hexagonal GaN, Zn(Ga)–Li(i) center, charge 0, atom: Zn with 4 N at 1.93 to 2.11 Å and 1 Li at 2.24 Å, part of the defect
functional: HSE06 ΔSCF on r2SCAN geometries
remark: such values missed their lab check, which had only other elements
Zn 2p XPS chemical shift vs. Zn on the Ga site (q = -1): 0.81 eV

bare (111) surface of cubic bixbyite In2O3, surface O atom (bonded to 3 In, and to Hf of the adsorbate; 0.2 Å above the adsorbate-free surface's top heavy atom) beside intact adsorbed HfCl4, 0.56 nm⁻² coverage
functional: PBEsol ΔSCF on r2SCAN+rVV10 geometries
remark: its lab check passed, but had no case like this; partly dissociated, with a bond stretched by over 18%; at best metastable, as a reacted form is lower
EB(O 1s) (adsorbate-free surface E_vac = 0, calibrated to one experimental line): 535.74 eV
O 1s BE shift from the substrate signal: 0.63 eV

(001)-oriented polar orthorhombic Hf0.5Zr0.5O2 (space group Pca2_1) between short-circuited titanium-terminated TiN(111) electrodes, 8 cation planes thick, ordered alloy, rock-salt TiN strained to fit the film, single domain, polarization counted from cubic fluorite, with Si in place of all the outermost cations at its top interface, polarized toward the top interface
functional: r2SCAN+rVV10
remark: not checked against measurements; an interface reacted
zero-field out-of-plane polarisation of the structure at the film centre, referenced to the cubic fluorite phase: 49.3 μC/cm²
electric displacement field at the center of the film: 48.1 μC/cm²
εzz at the film center (relative to bulk at the same in-plane lattice): 0.3 %

Al0.25Ga0.75N/Si3N4 heterostructure formed on the polar surfaces of Al0.25Ga0.75N, N atom (bonded to 1 Si at 1.78 Å, 1 Al at 1.92 Å and 2 Ga at 1.99 to 2.07 Å; 0.0 Å from the defect's centre; 0.6 Å into the Al0.25Ga0.75N from the interface at the N face (000-1) of Al0.25Ga0.75N) at an N dangling bond (backed by two Ga and one Al) (charge +1; 0.6 Å into the Al0.25Ga0.75N from the interface at the N face (000-1) of Al0.25Ga0.75N) in a stack
functional: r2SCAN ΔSCF on HSE06 geometries
remark: atoms' shifts narrowly missed their lab check; one small model of the interface; the defect has rebonded away from its first site
EB(N 1s) − ⟨EB⟩(N 1s inside defect-free Al0.25Ga0.75N): 1.03 eV

gaseous Fe(C7H7O2)2 (C7H7O2 has SMILES COC([O-])=C1C=CC=C1), from the solid, SG C2/c, 4 formula units in the primitive cell
functional: rev-vdW-DF2
magnitude of the molecular dipole: 2.53 D
mean Fe-C bond length: 2.037 Å

MoCl4 adsorbed on Mo(321) precovered with 5.4 Si per nm², 1.11 nm² cell
functional: RPBE//rev-vdW-DF2
remark: the same calculation in rev-vdW-DF2 missed its lab check on clean surfaces; it may split as it lands; an adsorbed state may be short-lived
shift in adsorption energy vs. the clean surface (positive if weaker): 1.98 eV

RhHCl2 + H2 → RhH2Cl + HCl (gas-phase protonolysis)
functional: PBE0-D3(BJ) on a saddle from the learned potential OrbMol-v2
remark: not checked against measurements; DFT didn't confirm this saddle
triplet transition-state electronic energy versus separated reactants: 55.9 kJ/mol

NbSi2 (P6222)
functional: r2SCAN+rVV10 on rescaled r2SCAN geometries
ΔEf: -0.56 eV/atom
experiment: formation enthalpy -138 kJ/mol (298 K)

metathesis reaction TiH3F + BH3 → TiH4 + BH2F in the gas phase
functional: collision-limit rate theory on ωB97M-V//ωB97X-D3(BJ)
remark: not checked against measurements; no saddle was found, and the real rate may be far lower; the pair may be trapped as a complex
log10 of the upper-bound bimolecular rate constant in cm³/(molecule·s) at 100 °C (high-pressure limit): -22.3
log10 of the upper-bound bimolecular rate constant in cm³/(molecule·s) at 200 °C (high-pressure limit): -19.5
log10 of the upper-bound bimolecular rate constant in cm³/(molecule·s) at 300 °C (high-pressure limit): -17.7
log10 of the upper-bound bimolecular rate constant in cm³/(molecule·s) at 400 °C (high-pressure limit): -16.4

zinc-blende InP (F-43m), B on In's site next to interstitial H, charge +1, C3v symmetry, local vibrational mode: the 5th highest of 10, mostly of atoms other than the defect's H and B
functional: r²SCAN
isotopic shift Δν in the harmonic approximation (¹⁰B relative to ¹¹B at the B atom of the defect): 0.3 cm-1

m-ZrO2, C(O)–Ti(Zr) center, charge -1, spin 1/2, on the O site with 4 Zr at a mean 2.21 Å, about C1 symmetry, nucleus: Ti with 6 O at 1.91 to 2.42 Å and 1 C at 1.99 Å, part of the defect, 1.99 Å from the atom with the most spin
functional: PBEsol on HSE06 geometries
remark: transition-metal guests' couplings missed their lab check; this charge is never the stable one; the orbital term is left out, and may be large
⁴⁷Ti anisotropic hyperfine coupling b (A∥ = a + 2b): -0.70 MHz

cubic Y2O3, Al(Y), charge -1, spin 1/2, on the Y site with 6 O at a mean 2.28 Å, about C1 symmetry, nucleus: Y with 6 O at 2.22 to 2.47 Å, 3.77 Å from the atom with the most spin
functional: HSE06
remark: hardly checked against measurements for such a metal; the orbital term is left out, and may be large; the isotropic part lacks core polarization
⁸⁹Y HFC principal value (smallest in magnitude): -44.0 MHz
intermediate-magnitude principal component of A(⁸⁹Y): -45.7 MHz
largest-magnitude principal value of the ⁸⁹Y hyperfine tensor: -57.7 MHz

interstitial O near the interface of amorphous La2O3 on amorphous SiO2, 2.0 Å into the amorphous SiO2 from interface 1, bonded to 1 La + 1 O + 1 Si at charge 0, bonded to 2 Si at charge -2
functional: HSE06
remark: one site in one model; a metastable level; the defect moves or rebonds away from this site; not converged with the cell's size; its depth differs with its charge; this method missed its lab check; includes rebonding
configuration coordinate displacement ΔQ for the 0/-1 transition: 16.9 amu^½ Å

periodic bulk crystal of SnF4 (I4/mmm), etch reaction SnF4(s) + Hdmae(g) → SnF3(dmae)(g) + HF(g) (dmae = 2-dimethylaminoethoxide)
functional: r2SCAN+rVV10
overall ΔE per removed atom: 1.24 eV

interstitial H in a non-crystalline In-Hf-Zn mixed oxide (In:Hf:Zn = 3:1:2 by moles of metal), mean of the values at the individual sites
functional: HISS + transition-state theory with r2SCAN prefactors
remark: a learned potential made the glass; not checked against measurements
common logarithm of the proton jump frequency in s⁻¹ from one O to another over the lowest barrier, charge state +1, at 100 °C: 4.6
common logarithm of the proton jump frequency in s⁻¹ from one O to another over the lowest barrier, charge state +1, at 250 °C: 7.0

amorphous In-Ga-Zn oxide (In:Ga:Zn = 2:1:3), O atom (bonded to 2 In and 2 Zn at 1.95 to 2.26 Å), defect-free, quenched sample 3
functional: r²SCAN
remark: such values missed their lab check; a learned potential made the glass
oxygen-17 quadrupolar coupling C_Q: -2.60 MHz
electric field gradient asymmetry parameter: 0.88